{"compound": "a single P adatom on Au(100)", "method": "r2SCAN+rVV10", "minimum adatom–Au distance in the ground-state adsorption geometry [Å]": 2.43, "height above the topmost atom of the clean surface at the most stable adsorption site [Å]": 1.22, "Bader charge at the preferred adsorption site [e]": 0.11, "magnitude of the adatom's Hirshfeld magnetic moment (spin only) at the lowest-energy site [μB]": 0.00}